Compound, Symmetry, Functional, Hill shear modulus [GPa], Modulus of elasticity (Hill average) [GPa], C11 [GPa], C12 [GPa], C13 [GPa], C33 [GPa]
InGa2P2As, "P3m1, no. 156", PET-OMAD-S (machine-learned potential), 34.75, 89.10, 121.1, 43.80, 37.53, 133.2